DFT results

transition-state theory on r2SCAN+rVV10 run on amorphous SiO2 with 4.1 OH/nm², tetrakis(dimethylamido)hafnium adsorbed on a full inhibitor layer of 1,2,4-triazole (bound by triazole + OH* → C2H2N3* + H2O; 3.4 per nm²), less one molecule per cell,, supercell area 1.45 nm², p_gas = 10 Pa (remark: not checked against measurements; one patch of a glass that a learned potential made; the slab has a lower form; with estimated vibrations) finished: log₁₀ of the equilibrium fractional surface coverage of the undissociated molecule at 250 °C, reactions excluded = -7.7